Calculated properties

1. Ga2AlAs3 in P3m1, No. 156: optB86b-vdW (remark: doubtful: it includes the strain energy of another functional's geometry) E_f -0.4 eV/atom
2. SiGe3O8 in P2: DFT (r2SCAN) E_f -2.1 eV/atom
3. WMoTe4 in Pmn21: PET-OMat-S (machine-learned potential) (remark: doubtful: it includes the strain energy of another functional's geometry) E_f -0.2 eV/atom
4. Ti2HfCN2 in Imm2, No. 44: BLYP (remark: doubtful: it includes the strain energy of another functional's geometry) E_f -1.6 eV/atom